{"compound": "HCl-covered hydroxylated monoclinic HfO2(-111) (terminal OH 2.3 nm⁻², bridging OH 2.3 nm⁻², HCl 6.1 nm⁻²)", "system": "cell area 1.31 nm²", "method": "RPBE//r²SCAN+rVV10", "vacuum potential energy step change from the unmodified surface, relative to the deep-slab potential [eV]": 1.30}
{"compound": "Si(100)-(2×1), with one H on each dimer atom, after replacing 5.1 H per nm² by F", "system": "1.18 nm² cell", "method": "r²SCAN+rVV10", "remark": "this method missed its lab check on level shifts", "vacuum potential energy step change from the unmodified surface, relative to the deep-slab potential [eV]": 1.19}
{"compound": "β-Si3N4(0001) with 6.0 NH2 and 6.0 NH per nm², after replacing 2.0 NH2 per nm² by Cl", "system": "1.50 nm² cell", "method": "rev-vdW-DF2//r²SCAN+rVV10", "vacuum potential energy step change from the unmodified surface, relative to the deep-slab potential [eV]": 0.80}
{"compound": "hydroxylated bixbyite In2O3 (111) surface, bridging OH density 3.4 nm⁻², following replacement of 2.3 OH nm⁻² by Br", "system": "cell area 1.78 nm²", "method": "r²SCAN+rVV10", "vacuum potential energy step change from the unmodified surface, relative to the deep-slab potential [eV]": 1.27}
{"compound": "slab of AlN(0001) passivated with NH2 on ¾ of its uppermost Al atoms and NH3 on the remaining ¼, after one-for-one replacement of NH2 by F to a coverage of 3.0 F/nm²", "system": "cell area 1.00 nm²", "method": "RPBE//r²SCAN+rVV10", "remark": "the polar slab has an unscreened field", "vacuum potential energy step change from the unmodified surface, relative to the deep-slab potential [eV]": 0.48}